Calculations on Co at the (11-21)[1-100] symmetric tilt grain boundary in hcp Ru (substituting for Ru, 2.39 solute atoms per nm²) with DFT-r2SCAN yield a min. Co-Ru interatomic distance, d_min of 2.50 Å, a Q_Bader of solute Co of 0.26 e and a Δδn (normal expansion, relative to clean GB) of -0.04 Å.